1. a-SiO2 with 4.1 F atoms/nm², etch step (*O)SiF3 + FNO(g) → *ONO + SiF4(g) (FNO breaking the last Si-O back bond; once the site has reacted with 1 HF), surface Si with pre-reaction bonds to F of 1.56, 1.57 and 1.57 Å and to O of 1.61 Å, of which the 1.61 Å one breaks, lateral cell area 1.45 nm²: HSE06-D3(BJ)//r2SCAN+rVV10 with a ωB97M-V cluster correction (remark: not checked against measurements; one patch of a glass that a learned potential made; one site of one small amorphous model; the surface is metastable, as it has a lower form) adsorption energy E_ads before reaction (negative = exothermic) -0.18 eV, ΔE (separated reactants → separated products) -0.01 eV, final-state energy relative to the separated reactants (products still adsorbed) -0.24 eV, energy required to desorb the volatile reaction product 0.23 eV
2. H-covered Si(001)-2×1 with unrebonded SB steps, reaction SiCl2(g) + H* → SiHCl2* (insertion in a surface bond) at a surface Si atom at a step's edge, 4.73 nm² cell: transition-state theory on r2SCAN+rVV10 (remark: not checked against measurements) log10 of the reaction rate per free site in s⁻¹ from the gas at 1 Torr and 400 °C 0.4, log10 of the reaction rate per free site in s⁻¹ from the gas at 1 Torr and 600 °C 0.6, log10 of the reaction rate per free site in s⁻¹ from the gas at 1 Torr and 800 °C 0.7, log10 of the reaction rate per free site in s⁻¹ from the gas at 1 Torr and 1000 °C 0.9, common logarithm of the rate constant in s⁻¹ for the adsorbed reactant to cross the barrier at 400 °C 8.0, common logarithm of the rate constant in s⁻¹ for the adsorbed reactant to cross the barrier at 600 °C 8.9
3. amorphous InGaZnO4 generated with a cooling rate of 270 K/ps, O atom (neighbours Ga at 1.82 Å (which has 3 O), Ga at 1.89 Å (4 O), In at 2.11 Å (6 O); 2.33 Å from the defect) at an O vacancy (charge +1; the missing O was bonded to 1 In, 1 Ga and 2 Zn; nearest metals Ga at 1.8 Å, Zn at 2.1 Å, In at 2.3 Å, Zn at 2.7 Å and Ga at 3.5 Å): LAK on r2SCAN geometries (remark: not checked against measurements; a learned potential made the glass; it may ionize in a larger cell; this form is never the stable one in HSE06) isotropic component of the ¹⁷O hyperfine tensor -64.4 MHz, smallest-magnitude principal component of the oxygen-17 hyperfine interaction -57.5 MHz, principal ¹⁷O hyperfine coupling constant of intermediate magnitude -57.7 MHz, oxygen-17 principal hyperfine parameter A of largest magnitude -77.9 MHz
4. amorphous carbon-doped silicon oxide (SiCOH) with a methyl/Si molar ratio of two thirds (represented by Si27C18O45H54), reaction Si-O + H2O → Si-OH + H-O of one molecule with one Si-O bond, lowest located in a site search for this bond type: rev-vdW-DF2 on r2SCAN+rVV10 geometries (remark: the same calculation in r2SCAN+rVV10 missed its lab check on reaction energies; the glass is a bond-switching model) ΔEr with respect to the isolated gas molecule and the empty glass host (exothermic if < 0) -0.45 eV
5. amorphous In-Zn mixed oxide with a molar In-to-Zn ratio of 1:1, O atom (bonded to 2 In and 2 Zn; 2.94 Å from the defect) at an O vacancy (charge 0; the missing O was bonded to 2 In and 3 Zn; nearest metals Zn at 1.7 Å, In at 2.0 Å, Zn at 2.2 Å, Zn at 2.6 Å and In at 2.6 Å): r2SCAN (remark: such values missed their lab check; a learned potential made the glass) ¹⁷O NMR quadrupolar coupling parameter C_Q -3.96 MHz, η (EFG) 0.69
6. aqueous-phase transformation of octahedral [CdCl(H2O)5]⁺ (S = 0) into trigonal bipyramidal [CdCl(H2O)4]⁺ (S = 0), any H2O consumed or released counted as liquid water: r2SCAN-D4/SMD//B3LYP-D4 with no outer waters (remark: not checked against measurements) Gibbs energy change under standard-state conditions at 25 °C 5.5 kJ/mol
7. pristine Cu(111) surface, reaction Ti(NMe2)4 → Ti(NMe2)3* + NMe2* (dissociative adsorption), 0.88 nm² surface cell: rev-vdW-DF2//r2SCAN+rVV10 (remark: not checked against measurements) E_ads before reaction (negative = bound) -0.97 eV, reaction energy from separated reactants to product -0.57 eV, reaction energy ΔE, separated reactants → product, at the most favorable site found -0.80 eV
8. aqueous cleavage of the Hf-O bond of Hf(OH)3-OTi(OH)3 (a cluster model of doped or mixed HfO2) by HCl, explicit solvation by 3 extra waters, 1 molar etchant in preassociated form, bond from metal to entering group formed first: ωB97M-V/C-PCM//B3LYP-D4 (remark: this method missed its lab check; includes the metal's uptake of water; the metal may hold too few waters; forms with a further bridge, which can be much lower, were left out) ΔG(separated reactants → product complex) at 25 °C -61.7 kJ/mol
9. 2H-WSe2 (P63/mmc), Ni on W's site: r2SCAN+rVV10 with HSE06 band edges (remark: this method missed its lab check on levels) ZPL position for electron capture by a center of charge 0 0.80 eV, reorganization energy for electron capture by the q = 0 defect 0.05 eV, full width at half maximum of the emission band at 300 K for electron capture at charge 0 0.12 eV
10. wurtzite-type AlN with indium substituted on 33.3% of the cation sites, (0001)-oriented film at -3% biaxial strain, single Al32In16N48 special quasirandom structure: LDA (remark: not checked against measurements) open-circuit longitudinal sound velocity along the c axis 8.88 km/s
11. amorphous In-Ga mixed oxide with a molar In-to-Ga ratio of 3:1, Ga atom (bonded to 4 O at 1.82 to 1.98 Å), pristine structure from quench run 1: r2SCAN (remark: such values missed their lab check; a learned potential made the glass) ⁷¹Ga quadrupole coupling C_Q (eQV_zz/h) 21.1 MHz, η (EFG) 0.89
12. CHCH2OH* → CCH2OH* + H* on Ir(111): optB88-vdW//rev-vdW-DF2 (remark: not checked against measurements) ΔE of reaction with adsorbates at infinite separation -0.39 eV
13. wurtzite-structure GaN with 18.8% cation-site occupancy by titanium and 6.25% charge-compensating metal-site vacancies, zero stress, one Ga36Ti9N48 special quasirandom structure (SQS): LDA (remark: the same calculation in r2SCAN+rVV10 missed its lab check) high-frequency dielectric constant perpendicular to the c axis 6.18, high-frequency relative permittivity ε∞ along c 6.43
14. gaseous AlH⁺, doublet, cation of: aluminium monohydride: ωB97X-D3(BJ) Hirshfeld charge q(Al) 1.01 e, Hirshfeld charge q(H) -0.01 e, integrated spin density on the Al atom (Hirshfeld partitioning) 0.75, integrated spin density on the H atom (Hirshfeld partitioning) 0.25
15. unsupported 6-cation-layer Hf0.5Zr0.5O2 (001) slab cleaved from the monoclinic P21/c phase, Hf planes alternating with Zr planes, NH3 coverage: 2 per 27 Å² cell on each face: r2SCAN+rVV10 (remark: not checked against measurements) surface energy σ (mean of both faces, relative to the crystal and free NH3 at 0 K) 0.43 J m⁻², total energy referenced to the bulk monoclinic (P21/c) crystal and isolated NH3 molecules at T = 0 K 120.5 meV per cation, ΔE_bulk of the parent phase relative to the m-phase (P21/c) 0.4 meV per cation, total-energy change on adsorption per NH3 added to the pristine slab (negative if stabilizing) -1.237 eV
16. aqueous cleavage of the Ge-Ge bond of GeH3-GeH3 (a cluster model of germanium) by water, in neat water with 3 additional explicit waters, direct route without adduct formation: ωB97M-V/C-PCM//B3LYP-D4 (remark: this method missed its lab check; rough, as its top isn't a saddle; ωB97M-V's barriers for Ge and SiGe are far above those from measured etch rates) Gibbs free energy of activation ΔG‡ at 25 °C for the greatest climb from the reactants or any previously reached minimum 184.1 kJ/mol, log10 of the Eyring rate constant per bond (s⁻¹) in pure water at 25 °C -19.5
17. gaseous As(NMe2)2, name: bis(dimethylamido)arsenic: ωB97M-V//ωB97X-D3(BJ) energy of the optimised cation relative to the vertically ionised molecule -0.67 eV, ΔE_relax (anion, neutral geometry → anion geometry) -0.46 eV
18. the gas-phase dissociation SiMe2F2 → SiMeF2 + CH3: ωB97M-V//ωB97X-D3(BJ) (remark: not checked against measurements) bond dissociation energy at 0 K 4.25 eV
19. additional Mo atom in F-doped silica glass (SiOF) with 7% F, energetically preferred site of each cell, arithmetic mean over cells: HSE06 on r2SCAN geometries (remark: not checked against measurements; the glass is a bond-switching model) (3+/2+) level relative to the valence band maximum 0.81 eV, (2+/+) level relative to the valence band maximum 3.14 eV, (+/0) level relative to the valence band maximum 4.65 eV
20. Al2O3, O primary knock-on atom (PKA), corundum structure, PKA coordinated by 4 Al, 190-atom supercell at 0 K, recoil direction about 3° off one of its bonds, toward that neighbor, 3° from the direction to a bonded neighbor, 120° from the c axis, impact parameter 0.1 Å with the Al atom 1.9 Å ahead, single trajectory, PKA energy 42.8 eV: HSE06 on r2SCAN geometries (remark: not checked against measurements) max. PE over trajectory frames (perfect lattice taken as zero) 31.59 eV
21. polar o-phase (Pca21) HfO2 (010) film with 2 layers of metal ions and vacuum on both sides, polar axis: c, adsorbates: none: one-shot HSE06 on r2SCAN+rVV10 orbitals and geometries (remark: this method missed its lab check; the k-mesh can miss a band edge) average bulk-referenced IP of the two surfaces 8.27 eV
22. HCOOH adsorbed at the bare (110) facet of RuAl, coverage 1.00 × 10¹⁴ cm⁻², molecular state: vdW-DF2 (remark: the same calculation in r2SCAN+rVV10 missed its lab check; at best metastable, as a reacted form is lower in r2SCAN+rVV10) E_ads (negative for stable adsorption) -0.32 eV
23. rutile (TiO2), O vacancy defect, charge +1, spin 1/2, about Cs symmetry, nucleus: Ti with 6 O at 1.99 to 2.05 Å, with the most spin: r2SCAN on HSE06 geometries (remark: hardly checked against measurements for such a metal; the defect's images may have set the spin's place; much of the isotropic part may be the PAW potential's error; its structure isn't quite that of the measured centre; the orbital term is left out, and may be large; in a test radical the isotropic part was over 25% off the all-electron value) isotropic part of the ⁴⁷Ti hyperfine tensor 9.98 MHz
24. polar orthorhombic (Pca21) HfO2 with La on 12.5% of the cation sites and Ta on 12.5% of the cation sites, stress-free, one quasi-random Hf24La4Ta4O64 cell, lowest unconstrained path found for polarization reversal in 32 formula units: PBEsol (remark: not checked against measurements; the polar phase is strongly distorted; the saddle is unconfirmed) energy barrier for polarization reversal 4.2 meV per formula unit